{"compound": "Rh thermal ALD process [RhCl(CO)2]2/O2 on Rh(100)", "system": "doses: 10 Pa for 2 s then 100 Pa for 10 s, with 5 s purges", "method": "a mean-field microkinetic model on rev-vdW-DF2 (worse than guessing on published processes)", "remark": "this model missed its lab check; the model has no sink for the precursor's carbon, so any that stays limits growth; no sign that the precursor is stable; saturation is unsure, as dense layers rebuild the surface; the film may be impure; by-products leave only because the model's crowding weakens their binding", "atomic layer deposition window, upper temperature (scanned 50–400 °C) [°C]": 225}
{"compound": "thermal Ru ALD (Ru(dmpd)2 + O2) on Ru(10-15)", "system": "doses: 10 Pa for 2 s then 100 Pa for 10 s, with 5 s purges, dmpd: 2,4-dimethylpentadienyl", "method": "a mean-field microkinetic model on RPBE//rev-vdW-DF2 (worse than guessing on published processes)", "remark": "this model missed its lab check; every site acts as a step edge in the model; the precursor already loosens a ligand as it lands; the model has no sink for the precursor's carbon, so any that stays limits growth; no sign that the precursor is stable; saturation is unsure, as dense layers rebuild the surface; near this end, etching may be this functional's error", "atomic layer deposition window, upper temperature (scanned 50–400 °C) [°C]": 225}
{"compound": "Co deposited on Co(0001) by thermal ALD, precursor Co(Me-amd)2, first co-reactant O2, second co-reactant NH3", "system": "doses: 10 Pa for 2 s then 100 Pa for 10 s then 100 Pa for 10 s, with 5 s purges, Me-amd: N,N'-dimethylacetamidinate", "method": "a mean-field microkinetic model on rev-vdW-DF2 (worse than guessing on published processes)", "remark": "this model missed its lab check; may miss an oxide, with no Hubbard U; the model has no sink for the precursor's carbon, so any that stays limits growth; no sign that the precursor is stable; saturation is unsure, as dense layers rebuild the surface; rests on which adsorbates are assumed to crowd each other; the precursor may go on decomposing, so the real window may end far lower; the film may be impure", "atomic layer deposition window, upper temperature (scanned 50–400 °C) [°C]": 400}
{"compound": "thermal atomic layer deposition of iridium on the Ir(211) surface from Ir(EtCp)(cod) followed by O2 and then H2", "system": "doses: 10 Pa for 2 s then 100 Pa for 10 s then 100 Pa for 10 s, with 5 s purges, cod: 1,5-cyclooctadiene", "method": "a mean-field microkinetic model on rev-vdW-DF2 (worse than guessing on published processes)", "remark": "this model missed its lab check; every site acts as a step edge in the model; the precursor already loosens a ligand as it lands; the model has no sink for the precursor's carbon, so any that stays limits growth; no sign that the precursor is stable; rests on which adsorbates are assumed to crowd each other; the precursor may go on decomposing, so the real window may end far lower; the film may be impure; by-products leave only because the model's crowding weakens their binding; near this end, the outcome rests on a by-product's vapour pressure, which is very unsure; near this end, etching may be this functional's error", "atomic layer deposition window, upper temperature (scanned 50–400 °C) [°C]": 350}
{"compound": "thermal ALD of molybdenum on Mo(111) with Cp2MoH2 as the precursor, O3 as the first reactant gas and H2 as the second", "system": "doses: 10 Pa for 2 s then 100 Pa for 10 s then 100 Pa for 10 s, with 5 s purges", "method": "a mean-field microkinetic model on rev-vdW-DF2 (worse than guessing on published processes)", "remark": "this model missed its lab check; the precursor already loosens a ligand as it lands; the model has no sink for the precursor's carbon, so any that stays limits growth; no sign that the precursor is stable; saturation is unsure, as dense layers rebuild the surface; rests on which adsorbates are assumed to crowd each other; the precursor may go on decomposing, so the real window may end far lower; the film may be impure; by-products leave only because the model's crowding weakens their binding", "atomic layer deposition window, upper temperature (scanned 50–400 °C) [°C]": 400}
{"compound": "thermal ALD of Cu on Cu(111) from Cu(P(CH3)3)Cp, then O2", "system": "doses: 10 Pa for 2 s then 100 Pa for 10 s, with 5 s purges", "method": "a mean-field microkinetic model on r²SCAN+rVV10//rev-vdW-DF2 (worse than guessing on published processes)", "remark": "this model missed its lab check; the growth of metal is probably false, as such processes give oxides; the precursor already loosens a ligand as it lands; the model has no sink for the precursor's carbon, so any that stays limits growth; no sign that the precursor is stable; saturation is unsure, as dense layers rebuild the surface", "atomic layer deposition window, upper temperature (scanned 50–400 °C) [°C]": 400}
{"compound": "thermal atomic layer deposition of W on W(110) from W(C6H6)2 and O3, with W(C6H6)2 dosed first", "system": "doses: 10 Pa for 2 s then 100 Pa for 10 s, with 5 s purges", "method": "a mean-field microkinetic model on optB88-vdW//rev-vdW-DF2 (worse than guessing on published processes)", "remark": "this model missed its lab check; the growth of metal is probably false, as such processes give oxides; the model has no sink for the precursor's carbon, so any that stays limits growth; no sign that the precursor is stable; saturation is unsure, as dense layers rebuild the surface", "atomic layer deposition window, upper temperature (scanned 50–400 °C) [°C]": 400}